{"formula": "monoclinic Cu₂SiSe₃", "sg": "Cc, No. 9", "case": "Ni_Cu defect, position 4a, x/a = 0.01, y/b = 0.25, z/c = 0.5", "xc": "r²SCAN with HSE06 band edges", "number of unpaired electrons in the +1 charge state": 2, "number of unpaired electrons in the 0 charge state": 1, "number of unpaired electrons in the -1 charge state": 0.00}
{"formula": "tetragonal ordered Ba₀.₈Sr₀.₂O", "sg": "I4/m, No. 87", "case": "F_O defect, Wyckoff site 2b, x = 0, y = 0, z = 0.5, growth conditions minimizing the defect formation energy", "xc": "r²SCAN with HSE06 band edges", "formation energy (E_F = E_g/2) [eV]": -1.29}